CaNSnY2 (space group P4/mmm, tetragonal)
functional: DFT-PBEsol
electronic DOS in a window of about ±0.4 eV centered on the Fermi energy: 0.406 states/eV per atom